* reaction SiH₂Cl₂* → SiHCl₂* + H* on Si-terminated NbSi₂(101̄2) precovered with 3.9 N(CH₃)₂ per nm², 1.53 nm² cell: r2SCAN+rVV10//rev-vdW-DF2 (remark: the same calculation in rev-vdW-DF2 missed its lab check on clean surfaces' barriers; the surface itself rearranges; the layer rearranges into a higher form than its reference, and a lower one may exist; getting through the layer probably has a higher barrier) activation barrier for the back reaction starting from separately adsorbed products 0.35 eV, saddle-point energy with respect to the gaseous reactant -0.25 eV